DFT results

| Compound | Space group | Functional | Result |
|---|---|---|---|
| Fe2CoB2 | P4/mbm | r2SCAN meta-GGA | bulk modulus 243 GPa |
| LiCa3Ga3 | C2/m | DFT (PBEsol) | shear modulus 18 GPa; Young's modulus 46 GPa |
| Ti8Tl4CN3 | P-3m1 | r2SCAN meta-GGA | density 8.77 g/cm³; energy above competing phases 9 meV/atom; cohesive energy 5.22 eV/atom; states at Fermi level 0.51 per eV per atom |
| Ta7Ni6 | R-3m | anisotropic Eliashberg theory in r2SCAN | superconducting temperature by anisotropic Eliashberg theory in r2SCAN 1.1 K |